DFT results

With DD-PBE0 on HSE06 geometries, we obtain for a defect pair of substitutional Ti on the Mg site and substitutional N on the O site in MgO (charge +2, spin 1/2, about C2v symmetry, nucleus: Ti with 5 O at 1.98 to 2.01 Å and 1 N at 2.00 Å, part of the defect, 2.0 Å from the atom with the most spin) (remark: transition-metal guests' couplings missed their lab check) a ⁴⁷Ti isotropic hyperfine coupling constant of 5.39 MHz and a dipolar hyperfine constant T for ⁴⁷Ti (A∥ = a_iso + 2T) of -0.20 MHz.